When Cd3MgS2Te2 (R3m) is calculated with PET-OMAD-S (machine-learned potential) (remark: without LO-TO splitting), the highest phonon wavenumber at q = 0 (without LO–TO splitting) is 356 1/cm.

When Mo₃TiV₄ (P4/mmm) is calculated with GGA-PBEsol, the bulk modulus B_0 is 213 GPa.

When SSeSi (P2₁) is calculated with DFT-LDA, the volume per atom is 23 Å³/atom.

When Mg2Zn3S4Se (Imm2) is calculated with r²SCAN, the lowest zone-center optical phonon frequency (negative if imaginary) is 54.54 1/cm, the mean κ_lat (T = 300 K) is 12.14 W/m·K and the average lattice thermal conductivity of the isotopically pure crystal at 300 K is 12.66 W/m·K.